DFT results

[r²SCAN+rVV10] Rb2MgSiTe4 (I-42m): formation energy = -0.88 eV/atom
[r²SCAN+rVV10] Ta2Te3 (P6_3/mmc), spin polarisation off: formation energy = -0.31 eV/atom
[r²SCAN] ErZnAsO (P4/nmm): formation energy = -2.06 eV/atom
[r²SCAN] Hf5Si3 (P6_3/mcm): formation energy = -0.79 eV/atom [experiment: formation enthalpy = -559 kJ/mol, or -0.724 eV/atom (298 K)]